DFT results

Calculations on K2LiTe2 (C2/m) with r2SCAN+rVV10 yield an effective hole mass parallel to b of 0.53 m_e, a hole effective mass m_h* at 6° to the [10−1] axis of 4.6 m_e and a hole effective mass m_h* at 11° to the [101] axis of 7.1 m_e.
With r2SCAN meta-GGA, we obtain for Ba3Pb2PaO9 (P-3m1) a volume of 17 Å³ per atom.
Calculations on SrGaPO (P63mc) with r2SCAN meta-GGA yield a m_n* parallel to the (001) plane of 0.22 m_e and an electron effective mass along the c axis of 1.5 m_e.
Calculations on BaPd2Si2 (C2/m) with r2SCAN meta-GGA yield a Re ε_r at 633 nm wavelength of -0.73 and an ε_2 at 633 nm of 16.
With r2SCAN meta-GGA, we obtain for Sr2CuIn3 (Cm) a V_zz(Cu) of 1.83 ×10²¹ V/m², an EFG asymmetry parameter η at the Cu site of 0.11, an unsigned quadrupole coupling constant (QCC) of Cu of 9.76 MHz and a position of the highest-frequency peak in the copper NQR spectrum of 4.89 MHz.
With r2SCAN meta-GGA, we obtain for NiAlSi (Pnma) (remark: metallic, and in good metals electrons carry most of the heat) a B/G of 2.26, a longitudinal acoustic velocity of 7.23 km/s, a sound velocity v_T (shear mode) of 3.81 km/s, an average sound velocity of 4.26 km/s, a Θ_D of 530 K and a minimum lattice thermal conductivity κ_min of 1.4 W/m·K.
With r2SCAN+rVV10 shifted to the HSE06 gap, we obtain for GdAtBr2 (C2/m) a direct optical absorption onset E_onset at 1 μm⁻¹ of 4.14 eV, a calculated energy difference ΔE (absorption onset minus band gap) of 0.38 eV, a direct optical absorption onset E_onset at 10 μm⁻¹ of 4.25 eV, a direct contribution to the absorption coefficient at 589 nm of 0.00 per μm and a photovoltaic efficiency limit of a 0.5 μm film from direct optical transitions of 0.0 %.
Calculations on C10H5ClF2N2OS (P-1) with r2SCAN+rVV10 yield an unsigned quadrupole coupling constant (QCC) of S of 29.3 MHz, a position of the highest-frequency peak in the sulfur NQR spectrum of 15.9 MHz, a V_zz(Cl) of 37.2 ×10²¹ V/m², an EFG asymmetry parameter η at the Cl site of 0.02, an unsigned quadrupole coupling constant (QCC) of Cl of 73.5 MHz and a position of the highest-frequency peak in the chlorine NQR spectrum of 36.7 MHz.
Calculations on Ca5Ag (C2/m) with r2SCAN meta-GGA yield an average Bader volume of Ca of 27.1 Å^3 and an average Bader volume of Ag of 59.9 Å^3.
Calculations on Y2Au4Zn5 (Fmmm) with r2SCAN meta-GGA (remark: metallic, and in good metals electrons carry most of the heat) yield a B/G of 2.45, a longitudinal acoustic velocity of 4.00 km/s, a sound velocity v_T (shear mode) of 2.06 km/s, an average sound velocity of 2.30 km/s, a Θ_D of 258 K and a minimum lattice thermal conductivity κ_min of 0.64 W/m·K.
Calculations on MoSi2-type Hf2Cu (I4/mmm) with r2SCAN meta-GGA yield an imaginary part of the interband dielectric function at 3 eV of 19 and an imaginary part of the interband dielectric function at 5 eV of 9.5.
With r2SCAN meta-GGA, we obtain for Sc2Au2Sn (P4/mbm) a ΔH_f of -0.8 eV per atom.